Simulation summary

1. rhombohedral Mg2CdZnTe4 [R3m, rhombohedral], (11-20) surface plane, 4.5 Å slab: HISS electron affinity 2.88 eV
2. monoclinic Pb4SnS4Se [Cm, monoclinic], (010) surface plane, 4.2 Å slab: LDA electron affinity 3.35 eV
3. monoclinic ordered GeS0.5Te0.5 [P2_1/m, monoclinic], (110) surface plane, 9.9 Å slab: PBEsol electron affinity 4.29 eV
4. triclinic NiTa2F12 [P-1, triclinic], two-dimensional structure, 1L: rVV10 electron affinity 6.25 eV
5. monoclinic Ba4PoI4 [C2/m, monoclinic], (110) surface plane, 9.2 Å slab: N12 electron affinity 2.21 eV
6. monoclinic Al2O3 [C2/c, monoclinic], (010) surface plane, 11.5 Å slab: optPBE-vdW electron affinity 3.68 eV [experimental value: Al2O3 (phase not stated): electron affinity = 1.92 eV]
7. ScSbTe3 [Pnma], (010) surface, 8.4 Å film: PBEsol electron affinity 4.31 eV
8. cubic PbS2 [Pa-3, cubic], (001) surface plane, 10.3 Å slab: mBEEF electron affinity 3.21 eV
9. CaYO2Cl [C2/m], (010) surface, 3.9 Å film: r²SCAN+D3(BJ)-ATM electron affinity 1.59 eV
10. triclinic InGa3PAs3 [P1, triclinic], (010) surface plane, 4.0 Å slab: r2SCAN electron affinity 3.54 eV
11. tetragonal NdOBr [P4/nmm, tetragonal], (100) surface plane, 4.0 Å slab: MVS electron affinity 4.29 eV
12. orthorhombic VNb2TaO8 [Imm2, orthorhombic], (010) surface plane, 3.4 Å slab: r2SCAN (remark: not the ground state) electron affinity 5.07 eV
13. tetragonal Cs2AgBiCl6 [I4/m, tetragonal], (100) surface plane, 15.1 Å slab: HSE06 electron affinity 3.70 eV
14. BiSbSe2Te [R3m], sheet, 2 layers: HSE06@PBE electron affinity 4.56 eV
15. orthorhombic Cs2PbBrI3 [Immm, orthorhombic], (010) surface plane, 9.3 Å slab: HSE06 electron affinity 2.96 eV
16. monoclinic Cd3ZnS3Se [Cm, monoclinic], (010) surface plane, 4.1 Å slab: r²SCAN+D3(BJ) electron affinity 3.52 eV
17. monoclinic RhGaSe3 [P2_1/m, monoclinic], two-dimensional structure, 2-layer: LDA electron affinity 4.97 eV
18. PbZnTe2, two-dimensional structure: optPBE-vdW (remark: doubtful) electron affinity 4.46 eV
19. rhombohedral BaGdO3 [R-3c, rhombohedral], (10-10) surface plane, 7.1 Å slab: r2SCAN electron affinity 4.35 eV
20. cubic AuBiTe [P2_13, cubic], (001) surface plane, 6.9 Å slab: HSE06 electron affinity 4.25 eV
21. orthorhombic AgAlTe2 [Pmn2_1, orthorhombic], (110) surface plane, 7.9 Å slab: PBEsol (remark: doubtful: this method may have relaxed the cell to another structure than the given one) electron affinity 4.17 eV
22. Ga2SSeTe [Cc], (010) surface, 10.3 Å film: LDA electron affinity 4.41 eV
23. Hg2Zn3S4Se [Cm], (010) surface, 7.9 Å film: r²SCAN+D4 electron affinity 4.24 eV
24. monoclinic VMoNbS6 [Cm, monoclinic], two-dimensional structure, 1L: r²SCAN-L electron affinity 5.82 eV
25. monoclinic BiSb5SeTe8 [Cm, monoclinic], two-dimensional structure, 2-layer: r²SCAN+rVV10 (remark: doubtful) electron affinity 4.26 eV
26. Hg3S2Se [P3m1], (11-20) surface, 8.4 Å film: rMS-RPBEl (remark: doubtful: the cells may differ in a second way, such as a distortion that only some of them made, so their differences needn't come from the stated change) electron affinity 4.52 eV
27. tetragonal BeZn3Te4 [I-42m, tetragonal], (100) surface plane, 14.9 Å slab: TM electron affinity 4.34 eV
28. ZrS2Br2, two-dimensional structure: TASK electron affinity 4.24 eV
29. AgIn2Te3I [Cm], (010) surface, 6.7 Å film: HSE06 electron affinity 4.19 eV
30. rhombohedral LaOH [R-3m, rhombohedral], (11-20) surface plane, 4.0 Å slab: r²SCAN+D4+SOC electron affinity 1.01 eV
31. WMo3Se4Te4, neutral Mo-on-Se antisite defect (site 3 of 4) in a sheet, 72 atoms per supercell: r2SCAN (remark: doubtful) electron affinity 4.66 eV
32. monoclinic In5Ga3Te2Se6 [Cm, monoclinic], two-dimensional structure, 2-layer: LDA (remark: doubtful) electron affinity 4.61 eV